Relaxed structures from a DFT study of interstitial B at the coincidence interface of Si-terminated CoSi2(111) with N-terminated wurtzite AlN(000-1)

They can include metastable forms and reference structures, such as a clean host or a free molecule. Learned potentials proposed many of the starting structures, and made any amorphous part.

A slab (Al52BCo36N52Si72, net moment 8 μB), relaxed in r2SCAN with the first 53 atoms held:
213
Lattice="11.2757 0 0 -5.6379 9.765 0 0 0 33.66" pbc="T T F"
N 0.176 6.709 13.651
N 9.715 0.719 13.846
N 4.488 2.232 13.799
N 7.559 2.936 13.782
N -0.649 3.712 13.794
N 2.351 4.533 13.793
N 5.415 5.24 13.789
N -2.798 5.924 13.778
N 3.19 7.514 13.79
N 6.253 8.213 13.85
N -2.012 8.928 13.806
N 0.988 9.7 13.783
N 1.488 1.466 13.862
Al 6.229 1.706 14.346
Al 3.259 0.918 14.441
Al 9.303 2.517 14.44
Al 4.09 4 14.354
Al 7.144 4.7 14.353
Al -1.04 5.482 14.376
Al 1.856 6.281 14.371
Al 4.889 6.96 14.434
Al -0.272 8.388 14.364
Al 1.117 3.248 14.46
Al -3.301 7.631 14.463
Al 2.716 9.279 14.459
Al 0.179 0.21 14.569
Si 2.111 7.807 16.637
Si -1.71 7.852 16.642
Si 2.057 1.276 16.737
Si 9.616 1.294 16.721
Si 0.177 4.501 16.654
Si 5.817 7.832 16.716
Si 5.848 1.311 16.752
Si 3.943 4.515 16.758
Si 7.682 4.557 16.756
Co 0.189 6.721 16.759
Co 0.189 0.208 17.189
Co 3.943 0.233 17.203
Co 7.775 0.165 17.151
Co -1.701 3.445 17.211
Co 1.996 3.418 17.222
Co 3.966 6.725 17.178
Co -3.564 6.808 17.154
Co 5.824 3.458 17.36
Si -1.681 5.663 17.95
Si 2.048 5.628 17.963
Si 0.211 8.884 17.974
Si 7.712 2.344 18.084
Si 0.158 2.354 18.128
Si 3.924 2.384 18.12
Si 5.842 5.656 18.052
Si -3.567 8.929 18.094
Si 3.972 8.88 18.094
N 3.216 0.969 6.537
N 9.28 2.466 6.5
N -1.122 5.465 6.548
N 4.951 6.968 6.5
N -0.26 8.471 6.539
N 0.176 0.207 6.617
N 6.244 1.714 6.627
N 1.04 3.209 6.616
N 4.081 3.968 6.551
N 7.111 4.72 6.625
N 1.91 6.225 6.621
N -3.29 7.731 6.614
N 2.782 9.23 6.613
Al 9.705 0.783 6.947
Al 4.462 2.233 6.928
Al -0.749 3.721 6.896
Al 5.327 5.244 6.912
Al 0.121 6.737 6.909
Al 3.281 7.458 6.939
Al 6.202 8.173 6.949
Al -1.95 9.02 6.909
Al 1.001 9.682 6.95
Al 1.532 1.44 6.965
Al 7.609 2.946 6.953
Al 2.39 4.451 6.958
Al -2.806 5.96 6.95
N 9.731 0.691 8.893
N 1.466 1.464 8.904
N 4.523 2.202 8.908
N 7.544 2.968 8.904
N -0.668 3.696 8.882
N 2.34 4.465 8.897
N 5.394 5.22 8.901
N -2.875 5.973 8.891
N 0.197 6.717 8.888
N 3.206 7.483 8.887
N 6.259 8.24 8.895
N -2.011 8.961 8.887
N 1.063 9.745 8.892
Al -1.113 5.454 9.343
Al -0.262 8.475 9.348
Al 0.181 0.21 9.447
Al 3.212 0.951 9.395
Al 6.247 1.719 9.431
Al 9.299 2.458 9.382
Al 1.045 3.213 9.432
Al 4.093 3.964 9.385
Al 7.111 4.718 9.427
Al 1.918 6.223 9.403
Al 4.954 6.976 9.385
Al -3.296 7.723 9.428
Al 2.784 9.229 9.428
N 3.204 0.952 11.349
N 9.299 2.456 11.332
N 4.084 3.975 11.339
N -1.12 5.448 11.282
N 1.931 6.23 11.313
N 4.948 6.987 11.337
N -0.27 8.48 11.29
N 2.778 9.241 11.349
N 0.181 0.21 11.376
N 6.243 1.71 11.357
N 1.065 3.21 11.358
N 7.126 4.71 11.352
N -3.302 7.707 11.353
Al 0.175 6.718 11.764
Al 9.723 0.715 11.907
Al 1.482 1.459 11.916
Al 4.498 2.216 11.862
Al 7.564 2.951 11.86
Al -0.674 3.714 11.854
Al 2.351 4.488 11.864
Al 5.39 5.232 11.856
Al -2.831 5.955 11.854
Al 3.211 7.489 11.862
Al 6.249 8.222 11.91
Al -1.998 8.958 11.861
Al 1.026 9.711 11.857
Si -3.57 6.724 19.542
Si 0.188 6.721 19.504
Si 0.184 0.205 19.576
Si 3.949 0.215 19.564
Si 7.716 0.204 19.556
Si -1.706 3.464 19.566
Si 2.054 3.462 19.576
Si 5.834 3.47 19.635
Si 3.955 6.718 19.552
Co 2.048 5.649 20.244
Co -1.669 5.651 20.242
Co 0.191 8.867 20.246
Co 0.169 2.382 20.345
Co 3.946 2.382 20.347
Co 5.834 5.651 20.338
Co -3.566 8.879 20.321
Co 3.949 8.886 20.344
Co 7.715 2.364 20.355
Si 2.063 1.291 21.055
Si 5.827 1.276 21.104
Si 9.584 1.29 21.133
Si 0.185 4.556 21.109
Si 3.937 4.566 21.097
Si 7.726 4.559 21.107
Si -1.686 7.802 21.108
Si 2.066 7.801 21.091
Si 5.833 7.806 21.123
Si 0.175 2.393 22.628
Si 3.964 2.389 22.625
Si -1.68 5.643 22.6
Si 2.065 5.64 22.585
Si -3.561 8.876 22.612
Si 0.192 8.884 22.587
Si 7.713 2.379 22.667
Si 5.833 5.64 22.655
Si 3.951 8.888 22.651
Co 2.068 1.296 23.289
Co 5.821 1.283 23.409
Co 9.598 1.293 23.438
Co 0.196 4.555 23.409
Co 3.937 4.553 23.404
Co 7.724 4.559 23.414
Co -1.683 7.811 23.408
Co 2.063 7.801 23.38
Co 5.841 7.815 23.429
Si 0.187 0.206 24.184
Si 3.961 0.199 24.173
Si 7.706 0.201 24.171
Si -1.676 3.47 24.216
Si 2.068 3.485 24.173
Si 5.829 3.466 24.197
Si -3.554 6.728 24.216
Si 0.194 6.723 24.179
Si 3.946 6.725 24.165
Si 2.077 1.301 25.395
Si 5.802 1.288 25.713
Si 9.621 1.292 25.735
Si 0.213 4.536 25.714
Si 3.929 4.534 25.709
Si 7.716 4.557 25.716
Si -1.692 7.835 25.713
Si 2.068 7.806 25.687
Si 5.844 7.837 25.729
Co 3.956 6.723 26.448
Co 7.711 0.215 26.454
Co 0.318 0.282 26.547
Co 3.834 0.283 26.542
Co 2.075 3.332 26.542
Co -1.682 3.469 26.532
Co 5.832 3.469 26.512
Co -3.562 6.725 26.533
Co 0.193 6.723 26.465
Si 7.709 2.376 27.122
Si -1.675 5.643 27.141
Si 2.076 5.609 27.105
Si 5.825 5.638 27.121
Si 0.168 8.908 27.108
Si 3.977 8.904 27.1
Si 4.01 2.416 27.244
Si 0.144 2.418 27.258
Si -3.557 8.83 27.26
B 2.071 1.299 27.366

A slab (Al52BCo36N52Si72, net moment 5 μB), relaxed in r2SCAN with the first 53 atoms held:
213
Lattice="11.2757 0 0 -5.6379 9.765 0 0 0 33.66" pbc="T T F"
N 0.176 6.709 13.651
N 9.715 0.719 13.846
N 4.488 2.232 13.799
N 7.559 2.936 13.782
N -0.649 3.712 13.794
N 2.351 4.533 13.793
N 5.415 5.24 13.789
N -2.798 5.924 13.778
N 3.19 7.514 13.79
N 6.253 8.213 13.85
N -2.012 8.928 13.806
N 0.988 9.7 13.783
N 1.488 1.466 13.862
Al 6.229 1.706 14.346
Al 3.259 0.918 14.441
Al 9.303 2.517 14.44
Al 4.09 4 14.354
Al 7.144 4.7 14.353
Al -1.04 5.482 14.376
Al 1.856 6.281 14.371
Al 4.889 6.96 14.434
Al -0.272 8.388 14.364
Al 1.117 3.248 14.46
Al -3.301 7.631 14.463
Al 2.716 9.279 14.459
Al 0.179 0.21 14.569
Si 2.111 7.807 16.637
Si -1.71 7.852 16.642
Si 2.057 1.276 16.737
Si 9.616 1.294 16.721
Si 0.177 4.501 16.654
Si 5.817 7.832 16.716
Si 5.848 1.311 16.752
Si 3.943 4.515 16.758
Si 7.682 4.557 16.756
Co 0.189 6.721 16.759
Co 0.189 0.208 17.189
Co 3.943 0.233 17.203
Co 7.775 0.165 17.151
Co -1.701 3.445 17.211
Co 1.996 3.418 17.222
Co 3.966 6.725 17.178
Co -3.564 6.808 17.154
Co 5.824 3.458 17.36
Si -1.681 5.663 17.95
Si 2.048 5.628 17.963
Si 0.211 8.884 17.974
Si 7.712 2.344 18.084
Si 0.158 2.354 18.128
Si 3.924 2.384 18.12
Si 5.842 5.656 18.052
Si -3.567 8.929 18.094
Si 3.972 8.88 18.094
B 3.646 5.711 6.191
N 4.01 4.266 6.436
N 2.212 6.128 6.434
N 4.726 6.757 6.435
N 3.214 0.994 6.488
N 1.019 3.132 6.543
N 7.188 4.729 6.532
N -1.025 5.466 6.529
N 2.736 9.287 6.506
N 0.139 0.107 6.583
N 6.188 1.8 6.597
N 9.287 2.463 6.627
N -3.324 7.695 6.564
N -0.225 8.451 6.574
Al 4.4 2.318 6.845
Al 0.296 6.647 6.847
Al 6.701 0.014 6.941
Al 1.49 1.426 6.904
Al -0.638 3.731 6.914
Al -2.76 5.907 6.895
Al 6.133 8.064 6.87
Al -2.011 9.04 6.901
Al 9.668 0.678 6.963
Al 7.551 3.036 6.97
Al 2.216 4.328 7.05
Al 3.154 7.651 7.043
Al 5.559 5.159 7.06
N 4.502 2.273 8.83
N 0.257 6.739 8.815
N 6.221 8.18 8.815
N -1.992 8.954 8.846
N 9.732 0.715 8.905
N 1.461 1.408 8.891
N 7.563 2.947 8.917
N -0.698 3.691 8.897
N 2.335 4.448 8.94
N -2.834 5.993 8.878
N 3.219 7.503 8.933
N 1.01 9.76 8.885
N 5.4 5.219 8.952
Al 3.214 0.963 9.34
Al -1.089 5.473 9.308
Al 0.177 0.181 9.422
Al 6.219 1.74 9.412
Al 9.299 2.458 9.441
Al 1.028 3.164 9.4
Al 7.162 4.726 9.406
Al 1.943 6.22 9.422
Al -3.296 7.715 9.389
Al -0.257 8.469 9.371
Al 2.759 9.262 9.416
Al 4.079 3.983 9.451
Al 4.938 6.966 9.453
N 3.215 0.954 11.318
N 6.227 1.72 11.344
N 1.06 3.195 11.347
N 7.14 4.714 11.343
N -1.101 5.459 11.265
N 1.931 6.23 11.32
N -3.308 7.717 11.326
N -0.273 8.472 11.291
N 2.765 9.253 11.345
N 0.178 0.19 11.361
N 9.299 2.456 11.363
N 4.085 3.976 11.367
N 4.95 6.986 11.364
Al -2.819 5.962 11.839
Al 0.179 6.717 11.779
Al 9.725 0.71 11.91
Al 1.483 1.448 11.896
Al 4.493 2.213 11.877
Al 7.559 2.953 11.861
Al -0.669 3.719 11.851
Al 2.338 4.479 11.865
Al 5.405 5.228 11.867
Al 3.204 7.5 11.867
Al 6.254 8.22 11.924
Al -2.003 8.962 11.856
Al 1.017 9.72 11.855
Si 7.716 0.202 19.549
Si -3.569 6.734 19.539
Si 0.19 6.722 19.491
Si 3.954 6.72 19.546
Si 0.188 0.207 19.579
Si 3.945 0.217 19.567
Si -1.698 3.458 19.564
Si 2.054 3.458 19.577
Si 5.826 3.465 19.633
Co -1.668 5.65 20.227
Co 2.048 5.651 20.236
Co 0.193 8.866 20.238
Co 7.715 2.363 20.342
Co 5.833 5.652 20.324
Co -3.567 8.893 20.34
Co 3.947 8.885 20.337
Co 0.18 2.375 20.362
Co 3.935 2.376 20.364
Si 2.064 1.292 21.113
Si 5.828 1.271 21.08
Si 9.584 1.286 21.109
Si 0.188 4.559 21.082
Si 3.934 4.569 21.072
Si 7.727 4.56 21.066
Si -1.682 7.802 21.082
Si 2.066 7.8 21.084
Si 5.83 7.806 21.099
Si 7.716 2.376 22.643
Si -1.677 5.64 22.571
Si 2.068 5.639 22.577
Si 5.835 5.638 22.631
Si -3.557 8.889 22.646
Si 0.198 8.881 22.578
Si 3.954 8.886 22.645
Si 0.195 2.381 22.661
Si 3.953 2.378 22.658
Co 2.074 1.294 23.409
Co 5.835 1.279 23.376
Co 9.591 1.29 23.406
Co 0.196 4.562 23.373
Co 3.945 4.56 23.369
Co 7.726 4.556 23.363
Co -1.673 7.799 23.372
Co 2.068 7.799 23.375
Co 5.837 7.805 23.397
Si 5.836 3.466 24.138
Si 0.196 0.206 24.169
Si 3.959 0.199 24.16
Si 7.709 0.198 24.16
Si -1.679 3.472 24.153
Si 2.071 3.475 24.158
Si -3.551 6.719 24.153
Si 0.197 6.721 24.163
Si 3.948 6.722 24.154
Si 2.078 1.293 25.706
Si 5.837 1.288 25.679
Si 9.595 1.292 25.703
Si 0.198 4.554 25.677
Si 3.953 4.552 25.674
Si 7.72 4.552 25.669
Si -1.676 7.802 25.676
Si 2.074 7.802 25.678
Si 5.837 7.804 25.697
Co 3.96 0.207 26.448
Co 7.715 0.208 26.449
Co -1.681 3.466 26.441
Co 2.079 3.467 26.446
Co 5.837 3.465 26.426
Co -3.557 6.717 26.442
Co 3.957 6.718 26.442
Co 0.2 0.208 26.455
Co 0.2 6.719 26.456
Si 0.198 2.386 27.1
Si 3.963 2.382 27.089
Si 7.712 2.383 27.088
Si -1.68 5.633 27.104
Si 2.079 5.635 27.106
Si 5.838 5.629 27.087
Si -3.554 8.883 27.102
Si 0.2 8.886 27.109
Si 3.953 8.884 27.103

A slab (Al52BCo36N52Si72, net moment 8 μB), relaxed in r2SCAN with the first 53 atoms held:
213
Lattice="11.2757 0 0 -5.6379 9.765 0 0 0 33.66" pbc="T T F"
N 0.176 6.709 13.651
N 9.715 0.719 13.846
N 4.488 2.232 13.799
N 7.559 2.936 13.782
N -0.649 3.712 13.794
N 2.351 4.533 13.793
N 5.415 5.24 13.789
N -2.798 5.924 13.778
N 3.19 7.514 13.79
N 6.253 8.213 13.85
N -2.012 8.928 13.806
N 0.988 9.7 13.783
N 1.488 1.466 13.862
Al 6.229 1.706 14.346
Al 3.259 0.918 14.441
Al 9.303 2.517 14.44
Al 4.09 4 14.354
Al 7.144 4.7 14.353
Al -1.04 5.482 14.376
Al 1.856 6.281 14.371
Al 4.889 6.96 14.434
Al -0.272 8.388 14.364
Al 1.117 3.248 14.46
Al -3.301 7.631 14.463
Al 2.716 9.279 14.459
Al 0.179 0.21 14.569
Si 2.111 7.807 16.637
Si -1.71 7.852 16.642
Si 2.057 1.276 16.737
Si 9.616 1.294 16.721
Si 0.177 4.501 16.654
Si 5.817 7.832 16.716
Si 5.848 1.311 16.752
Si 3.943 4.515 16.758
Si 7.682 4.557 16.756
Co 0.189 6.721 16.759
Co 0.189 0.208 17.189
Co 3.943 0.233 17.203
Co 7.775 0.165 17.151
Co -1.701 3.445 17.211
Co 1.996 3.418 17.222
Co 3.966 6.725 17.178
Co -3.564 6.808 17.154
Co 5.824 3.458 17.36
Si -1.681 5.663 17.95
Si 2.048 5.628 17.963
Si 0.211 8.884 17.974
Si 7.712 2.344 18.084
Si 0.158 2.354 18.128
Si 3.924 2.384 18.12
Si 5.842 5.656 18.052
Si -3.567 8.929 18.094
Si 3.972 8.88 18.094
N 3.216 0.968 6.537
N 9.28 2.467 6.5
N 4.081 3.968 6.55
N -1.122 5.465 6.548
N 4.951 6.968 6.5
N -0.26 8.471 6.538
N 0.176 0.207 6.617
N 6.244 1.714 6.627
N 1.04 3.209 6.616
N 7.111 4.72 6.625
N 1.91 6.225 6.621
N -3.29 7.731 6.614
N 2.782 9.23 6.613
Al 9.705 0.783 6.947
Al 4.462 2.233 6.927
Al -0.749 3.721 6.897
Al 5.327 5.244 6.912
Al 0.121 6.737 6.909
Al 3.281 7.458 6.939
Al 6.202 8.173 6.949
Al -1.95 9.019 6.909
Al 1.001 9.681 6.95
Al 1.532 1.44 6.964
Al 7.609 2.947 6.953
Al 2.391 4.451 6.957
Al -2.806 5.96 6.95
N 9.731 0.691 8.893
N 1.466 1.464 8.904
N 4.524 2.202 8.908
N 7.544 2.968 8.904
N -0.668 3.696 8.882
N 2.34 4.465 8.896
N 5.394 5.22 8.901
N -2.875 5.972 8.891
N 0.197 6.716 8.888
N 3.206 7.483 8.886
N 6.259 8.24 8.895
N -2.011 8.961 8.887
N 1.062 9.745 8.892
Al -1.113 5.453 9.343
Al -0.262 8.475 9.348
Al 0.181 0.21 9.448
Al 3.212 0.951 9.394
Al 6.247 1.719 9.431
Al 9.299 2.458 9.382
Al 1.045 3.213 9.432
Al 4.093 3.964 9.385
Al 7.111 4.718 9.427
Al 1.918 6.223 9.403
Al 4.954 6.976 9.384
Al -3.296 7.723 9.428
Al 2.784 9.229 9.428
N 3.204 0.952 11.349
N 9.299 2.456 11.333
N 4.084 3.975 11.339
N -1.12 5.448 11.282
N 1.931 6.23 11.312
N 4.948 6.987 11.336
N -0.27 8.48 11.29
N 2.777 9.241 11.349
N 0.181 0.21 11.376
N 6.243 1.711 11.357
N 1.065 3.21 11.358
N 7.126 4.71 11.351
N -3.302 7.707 11.354
Al 0.175 6.718 11.764
Al 9.723 0.714 11.907
Al 1.483 1.459 11.916
Al 4.498 2.216 11.862
Al 7.564 2.951 11.859
Al -0.674 3.714 11.855
Al 2.351 4.488 11.864
Al 5.39 5.232 11.856
Al -2.831 5.955 11.854
Al 3.212 7.489 11.862
Al 6.249 8.222 11.91
Al -1.998 8.958 11.861
Al 1.026 9.71 11.857
Si 7.714 0.205 19.547
Si -3.57 6.736 19.545
Si 0.186 6.72 19.491
Si 3.955 6.717 19.545
Si 0.193 0.21 19.58
Si 3.937 0.221 19.569
Si -1.697 3.458 19.569
Si 2.053 3.451 19.58
Si 5.823 3.464 19.638
Co 2.046 5.64 20.222
Co -1.668 5.651 20.233
Co 0.181 8.87 20.224
Co 7.714 2.361 20.347
Co 5.831 5.654 20.33
Co 3.955 8.89 20.322
Co 0.181 2.374 20.373
Co 3.932 2.375 20.375
Co -3.567 8.894 20.352
Si 2.062 7.799 21.035
Si 5.824 1.271 21.101
Si 9.585 1.285 21.131
Si 0.188 4.556 21.107
Si 3.932 4.566 21.093
Si 7.726 4.56 21.069
Si -1.684 7.805 21.106
Si 5.828 7.81 21.12
Si 2.063 1.292 21.151
Si 2.065 5.63 22.546
Si 0.184 8.889 22.548
Si 7.712 2.377 22.647
Si -1.679 5.643 22.576
Si 5.83 5.642 22.636
Si 3.964 8.896 22.615
Si 0.194 2.384 22.682
Si 3.948 2.38 22.68
Si -3.559 8.892 22.669
Co 2.065 7.802 23.27
Co 5.833 1.27 23.406
Co 9.586 1.284 23.436
Co 0.2 4.571 23.406
Co 3.933 4.57 23.399
Co 7.722 4.558 23.366
Co -1.666 7.804 23.406
Co 5.825 7.81 23.427
Co 2.071 1.296 23.457
Si 5.831 3.467 24.146
Si 0.189 0.207 24.227
Si 3.959 0.199 24.22
Si 7.707 0.214 24.173
Si -1.681 3.475 24.163
Si 2.068 3.481 24.218
Si -3.554 6.722 24.164
Si 0.183 6.716 24.179
Si 3.956 6.719 24.167
Si 2.066 7.804 25.382
Si 2.072 1.297 25.749
Si 5.85 1.268 25.711
Si 9.569 1.272 25.734
Si 0.202 4.587 25.711
Si 3.937 4.585 25.707
Si 7.712 4.555 25.676
Si -1.652 7.798 25.712
Si 5.801 7.802 25.727
Co -1.685 3.468 26.446
Co 5.828 3.466 26.43
Co -3.564 6.723 26.448
Co 7.709 0.073 26.539
Co 0.192 0.21 26.541
Co 3.956 0.21 26.537
Co 2.073 3.473 26.535
Co 3.833 6.791 26.532
Co 0.313 6.79 26.552
Si 0.182 2.393 27.131
Si 3.967 2.39 27.122
Si 7.706 2.354 27.085
Si 5.805 5.647 27.084
Si -1.659 5.651 27.101
Si -3.56 8.875 27.134
Si 2.074 5.577 27.264
Si 0.14 8.921 27.265
Si 4.002 8.919 27.259
B 2.071 7.806 27.356

A slab (Al52BCo36N52Si72, net moment 8 μB), relaxed in r2SCAN with the first 53 atoms held:
213
Lattice="11.2757 0 0 -5.6379 9.765 0 0 0 33.66" pbc="T T F"
N 0.176 6.709 13.651
N 9.715 0.719 13.846
N 4.488 2.232 13.799
N 7.559 2.936 13.782
N -0.649 3.712 13.794
N 2.351 4.533 13.793
N 5.415 5.24 13.789
N -2.798 5.924 13.778
N 3.19 7.514 13.79
N 6.253 8.213 13.85
N -2.012 8.928 13.806
N 0.988 9.7 13.783
N 1.488 1.466 13.862
Al 6.229 1.706 14.346
Al 3.259 0.918 14.441
Al 9.303 2.517 14.44
Al 4.09 4 14.354
Al 7.144 4.7 14.353
Al -1.04 5.482 14.376
Al 1.856 6.281 14.371
Al 4.889 6.96 14.434
Al -0.272 8.388 14.364
Al 1.117 3.248 14.46
Al -3.301 7.631 14.463
Al 2.716 9.279 14.459
Al 0.179 0.21 14.569
Si 2.111 7.807 16.637
Si -1.71 7.852 16.642
Si 2.057 1.276 16.737
Si 9.616 1.294 16.721
Si 0.177 4.501 16.654
Si 5.817 7.832 16.716
Si 5.848 1.311 16.752
Si 3.943 4.515 16.758
Si 7.682 4.557 16.756
Co 0.189 6.721 16.759
Co 0.189 0.208 17.189
Co 3.943 0.233 17.203
Co 7.775 0.165 17.151
Co -1.701 3.445 17.211
Co 1.996 3.418 17.222
Co 3.966 6.725 17.178
Co -3.564 6.808 17.154
Co 5.824 3.458 17.36
Si -1.681 5.663 17.95
Si 2.048 5.628 17.963
Si 0.211 8.884 17.974
Si 7.712 2.344 18.084
Si 0.158 2.354 18.128
Si 3.924 2.384 18.12
Si 5.842 5.656 18.052
Si -3.567 8.929 18.094
Si 3.972 8.88 18.094
N 3.216 0.968 6.536
N 9.28 2.467 6.5
N -1.122 5.465 6.548
N 4.951 6.968 6.5
N -0.26 8.471 6.539
N 0.175 0.207 6.617
N 6.244 1.714 6.627
N 1.04 3.209 6.616
N 4.081 3.968 6.55
N 7.111 4.72 6.625
N 1.91 6.225 6.621
N -3.29 7.731 6.614
N 2.782 9.23 6.613
Al 9.705 0.783 6.947
Al 4.462 2.233 6.928
Al -0.749 3.721 6.897
Al 5.327 5.244 6.912
Al 0.121 6.737 6.909
Al 3.281 7.458 6.939
Al 6.202 8.173 6.949
Al -1.95 9.019 6.909
Al 1.001 9.681 6.95
Al 1.532 1.44 6.964
Al 7.609 2.947 6.953
Al 2.391 4.451 6.957
Al -2.806 5.96 6.95
N 9.731 0.691 8.893
N 1.466 1.464 8.904
N 4.523 2.202 8.908
N 7.544 2.968 8.904
N -0.668 3.696 8.882
N 2.34 4.465 8.896
N 5.394 5.22 8.901
N -2.875 5.972 8.891
N 0.197 6.716 8.888
N 3.206 7.483 8.886
N 6.259 8.24 8.895
N -2.011 8.961 8.887
N 1.062 9.745 8.892
Al -1.113 5.453 9.343
Al -0.262 8.475 9.348
Al 0.181 0.21 9.448
Al 3.212 0.951 9.394
Al 6.247 1.719 9.431
Al 9.299 2.458 9.382
Al 1.045 3.213 9.432
Al 4.093 3.964 9.385
Al 7.111 4.718 9.427
Al 1.918 6.223 9.403
Al 4.954 6.976 9.384
Al -3.296 7.723 9.428
Al 2.784 9.229 9.428
N 3.204 0.952 11.349
N 9.299 2.456 11.333
N 4.084 3.975 11.339
N -1.12 5.448 11.282
N 1.931 6.23 11.312
N 4.948 6.987 11.337
N -0.27 8.48 11.29
N 2.777 9.241 11.349
N 0.181 0.21 11.376
N 6.243 1.71 11.357
N 1.065 3.21 11.358
N 7.126 4.71 11.351
N -3.302 7.707 11.353
Al 0.175 6.718 11.764
Al 9.723 0.714 11.907
Al 1.483 1.459 11.916
Al 4.498 2.216 11.862
Al 7.564 2.951 11.86
Al -0.674 3.714 11.855
Al 2.351 4.488 11.864
Al 5.39 5.232 11.856
Al -2.831 5.955 11.854
Al 3.211 7.489 11.862
Al 6.249 8.222 11.91
Al -1.998 8.958 11.862
Al 1.026 9.711 11.857
Si 7.713 0.201 19.548
Si -3.564 6.737 19.544
Si 0.188 6.725 19.491
Si 3.946 6.723 19.549
Si 0.187 0.205 19.581
Si 3.948 0.216 19.564
Si -1.701 3.462 19.561
Si 2.056 3.461 19.575
Si 5.825 3.459 19.635
Co -1.661 5.649 20.239
Co 2.039 5.65 20.247
Co 0.193 8.866 20.243
Co 0.18 2.379 20.342
Co 5.832 5.653 20.313
Co 3.929 2.371 20.372
Co 7.719 2.359 20.351
Co -3.558 8.898 20.353
Co 3.939 8.89 20.352
Si 2.067 1.289 21.139
Si 5.827 1.27 21.094
Si 9.58 1.285 21.138
Si 0.187 4.559 21.118
Si 3.937 4.57 21.078
Si 7.724 4.561 21.071
Si -1.679 7.804 21.112
Si 2.062 7.804 21.117
Si 5.831 7.807 21.102
Si 0.187 2.405 22.558
Si 7.707 2.374 22.649
Si -1.69 5.645 22.567
Si 2.068 5.643 22.573
Si 5.826 5.64 22.612
Si 0.191 8.896 22.564
Si 3.944 2.375 22.663
Si -3.549 8.893 22.66
Si 3.929 8.891 22.659
Co 5.827 1.28 23.395
Co 3.958 4.579 23.375
Co 7.697 4.576 23.369
Co -1.659 7.796 23.419
Co 2.039 7.796 23.424
Co 5.829 7.778 23.393
Co 2.026 1.327 23.465
Co 9.624 1.325 23.464
Co 0.189 4.539 23.461
Si 0.189 0.113 24.14
Si -1.77 3.524 24.14
Si 2.149 3.524 24.141
Si 0.19 6.721 24.138
Si 3.946 0.215 24.186
Si 7.709 0.215 24.189
Si 5.829 3.472 24.159
Si -3.565 6.726 24.173
Si 3.948 6.728 24.175
Co 0.187 2.386 24.904
Si 5.827 1.307 25.688
Si 3.945 4.561 25.691
Si 7.71 4.561 25.689
Si -1.647 7.801 25.697
Si 2.027 7.801 25.7
Si 5.828 7.802 25.711
Si 2.161 1.286 25.78
Si 9.491 1.286 25.779
Si 0.189 4.729 25.753
Co 0.189 0.282 26.415
Co -1.602 3.502 26.421
Co 1.98 3.502 26.422
Co 5.827 3.483 26.45
Co 3.995 0.164 26.498
Co 7.659 0.164 26.501
Co -3.521 6.744 26.474
Co 3.901 6.744 26.477
B 0.191 6.759 26.532
Si 3.928 2.412 27.109
Si 7.727 2.413 27.111
Si -1.683 5.651 27.15
Si 5.828 5.668 27.081
Si -3.603 8.913 27.088
Si 3.982 8.913 27.089
Si 2.061 5.651 27.152
Si 0.189 8.808 27.19
Si 0.189 2.363 27.311
